{"compound": "TiLa2MgO6", "space_group": "C2/m", "system": "uniaxial [001] strain of +2.4%", "method": "DFT (r2SCAN)", "longest Ti bond length in the first coordination shell [angstrom]": 1.966, "mean lateral strain ε_lat [%]": -0.649}
{"compound": "Ti2VMoN2", "space_group": "Imm2", "system": "-2% uniaxial strain along [001]", "method": "DFT (r2SCAN)", "longest Ti bond length in the first coordination shell [angstrom]": 2.134, "mean lateral strain ε_lat [%]": 0.522}
{"compound": "C54 TiSi2", "space_group": "Fddd", "system": "-2.4% biaxial strain in the (001) plane", "method": "DFT (r2SCAN)", "longest Ti bond length in the first coordination shell [angstrom]": 2.712, "relative change in the (001) interplanar spacing [%]": 0.593}
{"compound": "MoCrTa4Ti4", "space_group": "P-1", "system": "(001) biaxial strain, ε = -2.4%", "method": "DFT (r2SCAN)", "longest Ti bond length in the first coordination shell [angstrom]": 3.365, "relative change in the (001) interplanar spacing [%]": 2.300}
{"compound": "columbite TiO2", "system": "uniaxial [010] strain of +1.2%", "method": "DFT (r2SCAN)", "longest Ti bond length in the first coordination shell [angstrom]": 2.111, "mean lateral strain ε_lat [%]": -0.353}
{"compound": "Ti2HfN2", "space_group": "Immm", "method": "DFT (r2SCAN)", "longest Ti bond length in the first coordination shell [angstrom]": 2.098}
{"compound": "C54 TiGe2", "space_group": "Fddd", "system": "uniaxial [001] strain of -0.5%", "method": "DFT (r2SCAN)", "longest Ti bond length in the first coordination shell [angstrom]": 2.918, "mean lateral strain ε_lat [%]": 0.130}
{"compound": "AgTiF6", "space_group": "P-1", "system": "(001) biaxial strain, ε = +1.5%", "method": "DFT (r2SCAN)", "longest Ti bond length in the first coordination shell [angstrom]": 1.900}
{"compound": "MoTiW2Se8", "space_group": "Pmm2", "method": "r2SCAN+rVV10", "longest Ti bond length in the first coordination shell [angstrom]": 2.610}
{"compound": "Cr5Ti", "space_group": "C2/m", "system": "(010) biaxial strain, ε = -1.6%", "method": "DFT (r2SCAN)", "longest Ti bond length in the first coordination shell [angstrom]": 2.851, "relative change in the (010) interplanar spacing [%]": 1.732}
{"compound": "KLaTi2O6", "space_group": "C2/m", "system": "-1% uniaxial strain along [010]", "method": "DFT (r2SCAN)", "longest Ti bond length in the first coordination shell [angstrom]": 1.959, "mean lateral strain ε_lat [%]": 0.222}
{"compound": "TiZrPb2O6", "space_group": "Cm", "system": "(010) biaxial strain, ε = -3%", "method": "hybrid DFT (HSE06)", "longest Ti bond length in the first coordination shell [angstrom]": 1.894, "relative change in the (010) interplanar spacing [%]": 2.015}